Q: What does rev-vdW-DF2 give for an ordered monolayer of the carboxylic acid C13H26O2 (R-COOH → RCOO* + ½ H2, R = dodecyl) on clean Ru(10-10) (remark: not checked against measurements; a small difference, which magnifies errors)?
A: The ΔE<sub>rxn</sub> per additional molecule for a coverage change from 3.49 to 4.36 nm⁻² (exothermic if negative) is -3.1 eV.

Q: What does optB88-vdW on rev-vdW-DF2 geometries give for an ordered monolayer of the sulfonic acid C8H18O3S (R-SO3H → RSO3* + H*, R = octyl, H* on a surface anion) on clean AlN(10-10) surface (remark: not checked against measurements; a small difference, which magnifies errors)?
A: The ΔE<sub>rxn</sub> per additional molecule for a coverage change from 2.59 to 3.24 nm⁻² (exothermic if negative) is -6.3 eV and the ΔE<sub>rxn</sub> per additional molecule for a coverage change from 3.24 to 4.32 nm⁻² (exothermic if negative) is -3.5 eV.

Task: estimate the optB88-vdW on rev-vdW-DF2 geometries result for an ordered monolayer of the aminosilane C12H29NSi (O-H* + R-SiMe2(NMe2) → O-SiMe2R* + HNMe2, R = octyl) on hydroxylated wurtzite ZnO(0001), with 5.6 bridging OH per nm² (remark: not checked against measurements; the polar slab has an unscreened field; a small difference, which magnifies errors).
Answer: ΔE<sub>rxn</sub> per additional molecule for a coverage change from 2.22 to 2.77 nm⁻² (exothermic if negative) -1.8 eV

Task: estimate the r2SCAN+rVV10 on rev-vdW-DF2 geometries result for an ordered monolayer of the thiol C11H24OS (R-SH → RS* + H*, R = 11-hydroxyundecyl, H* on a surface anion) on clean GaN(10-10) surface (remark: not checked against measurements; a small difference, which magnifies errors).
Answer: ΔE<sub>rxn</sub> per additional molecule for a coverage change from 2.43 to 3.04 nm⁻² (exothermic if negative) -4.1 eV and ΔE<sub>rxn</sub> per additional molecule for a coverage change from 3.04 to 4.06 nm⁻² (exothermic if negative) -4.1 eV

Q: What does BEEF-vdW on rev-vdW-DF2 geometries give for an ordered monolayer of the phosphonic acid C6H6F9O3P (R-PO(OH)2 → RPO3H* + ½ H2, R = 1H,1H,2H,2H-perfluorohexyl) on clean Pt(111) (remark: not checked against measurements; a small difference, which magnifies errors)?
A: The ΔE<sub>rxn</sub> per additional molecule for a coverage change from 2.50 to 3.00 nm⁻² (exothermic if negative) is -0.9 eV and the ΔE<sub>rxn</sub> per additional molecule for a coverage change from 3.00 to 3.75 nm⁻² (exothermic if negative) is -0.9 eV.

Task: estimate the r2SCAN+rVV10 on rev-vdW-DF2 geometries result for an ordered monolayer of the thiol C11H25NS (R-SH → RS* + ½ H2, R = 11-aminoundecyl) on clean Mo(110) (remark: not checked against measurements; a small difference, which magnifies errors).
Answer: ΔE<sub>rxn</sub> per additional molecule for a coverage change from 3.58 to 4.09 nm⁻² (exothermic if negative) -3.6 eV and ΔE<sub>rxn</sub> per additional molecule for a coverage change from 4.09 to 4.77 nm⁻² (exothermic if negative) -3.3 eV

Task: estimate the rev-vdW-DF2 result for an ordered monolayer of the sulfonic acid C6H6O3S (R-SO3H → RSO3* + ½ H2, R = phenyl) on clean RuAl(110) surface (remark: not checked against measurements; r2SCAN+rVV10's magnetism here may be an artefact; a small difference, which magnifies errors; at one density or more, a ring has leant over, and binds through its carbons).
Answer: ΔE<sub>rxn</sub> per additional molecule for a coverage change from 3.19 to 3.99 nm⁻² (exothermic if negative) -1.6 eV

Q: What does rev-vdW-DF2 give for an ordered monolayer of the carboxylic acid C7H6O2 (R-COOH → RCOO* + ½ H2, R = phenyl) on clean Pd(111) (remark: not checked against measurements; r2SCAN+rVV10's magnetism here may be an artefact; a small difference, which magnifies errors)?
A: The ΔE<sub>rxn</sub> per additional molecule for a coverage change from 3.81 to 4.36 nm⁻² (exothermic if negative) is -0.6 eV.